First-principles data

MgZnO2 (space group 26, Pmc2₁) with an H concentration of 6.6×10²⁰ cm⁻³ on O sites (1.56% of them), ordered alloy, periodic array of neutral dopants, site beside 2 Mg and 2 Zn, at the undoped r2SCAN lattice, site symmetry m, no spin-orbit coupling | r²SCAN (remark: not checked against measurements; another form is close in energy, and other methods may prefer it) | εF − εc for rigid undoped-host bands at matched electron concentration: 0.752 eV | density of states at EF with the host bands unperturbed and EF shifted to give the same electron concentration: 1.6e+21 per eV per cm³
Al(CH3CH(CH2)CH3)Cl2* → Al(CH3CH(CH2)CH3)Cl* + Cl* on the Al/Ru-terminated RuAl(110) surface | harmonic transition-state theory on optB88-vdW//rev-vdW-DF2 (remark: the same calculation in rev-vdW-DF2 missed its lab check on barriers) | log10(kf/s⁻¹) at 200 °C: 10.2 | log10(kf/s⁻¹) at 300 °C: 10.7 | log10(kf/s⁻¹) at 400 °C: 11.0 | log₁₀(k_−1/s⁻¹), reverse step, per site with θ = 1 for each reacting adsorbate, T = 300 °C: 11.7 | log10 of the reactive sticking probability at 300 °C: 0.0